Formula & Symmetry & System & Functional & Work function [eV] \\
\hline
Y4SnTe3 & I4/mmm & (001) surface, ending in Y over 2 Te & r2SCAN+rVV10 & 2.94 \\
(1 0 1) Ru2LaGe2 surface & I4/mmm & terminated by half a layer of La over Ru & r2SCAN meta-GGA & 3.39 \\
Ti4GeSi7 & I212121 & (101) surface, ending in Ge over Si & r2SCAN meta-GGA & 4.21 \\
(01-12) Sn4Ti6Gd surface & R-3m & terminated by Sn over 2 Ti & r2SCAN meta-GGA & 4.40 \\
(10-10) GaPdU surface & P-62m & terminated by half a layer of Ga over Pd & r2SCAN meta-GGA & 3.95 \\
Fe2P-type Mn2P & P-62m & (10-10) surface, ending in Mn over P, Mn and Mn & r2SCAN meta-GGA & 3.96 \\
Nb2CAs MAX phase & P63/mmc & (10-11) surface, ending in As over Nb and C & r2SCAN meta-GGA & 4.40 \\
(0001) Co11Tb3B4 surface & P6/mmm & terminated by 3 Co over TbB2, 3 Co and TbB2 & r2SCAN meta-GGA & 4.56 \\
(0 1 0) InLi2 surface & Cmcm & terminated by Li over Li & r2SCAN meta-GGA & 2.77 \\
(1 0 3) Pd7MnP2 surface & I4/mmm & terminated by Pd over Pd, Pd and MnP2 & r2SCAN meta-GGA & 4.48 \\
ScTi2N3 & Immm & (011) surface, ending in N over Ti, N and Ti & r2SCAN meta-GGA & 4.33 \\
(0 1 1) AlNi3Y4 surface & Pmm2 & terminated by Ni over Al & r2SCAN meta-GGA & 3.68 \\
(10-11) MAX-phase GaTi2N surface & - & terminated by Ga over Ti & r2SCAN meta-GGA & 3.90 \\
(0 0 1) Fe2NdSi2 surface & I4/mmm & terminated by Nd over Si & r2SCAN meta-GGA & 2.50 \\
(0 1 1) Au2Sr surface & Imma & terminated by SrAu over Au & r2SCAN meta-GGA & 2.83 \\
(10-10) In9Ir2Ba surface & P6/mmm & terminated by half a layer of BaIn over 2 In & r2SCAN meta-GGA & 3.29 \\
(1 0 -1) VBa2Se4 surface & P21/m & terminated by Ba over Se & r2SCAN+rVV10 & 3.23 \\
(1 0 1) Co4Mn3Ge surface & I4/mmm & terminated by Ge over Co & r2SCAN meta-GGA & 4.82 \\
(10-10) CuScGe surface & P-62m & terminated by CuScGe over Cu & r2SCAN meta-GGA & 3.69 \\
(1 0 0) In2Au surface & P21/m & terminated by In over In and Au & r2SCAN meta-GGA & 4.04 \\
PrNi2Ge2 & I4/mmm & (001) surface, ending in Ge over 2 Ni & r2SCAN meta-GGA & 4.68 \\
(0 0 1) Rb4P21I surface & Cmcm & terminated by half a layer of Rb over 2 P & r2SCAN+rVV10 & 4.26 \\
Y2CdGe2 & P4/mbm & (100) surface, ending in Ge over Y & r2SCAN meta-GGA & 3.75 \\
(1 1 0) Ga3Pt5 surface & Cmmm & terminated by half a layer of Ga over Pt & r2SCAN meta-GGA & 4.87 \\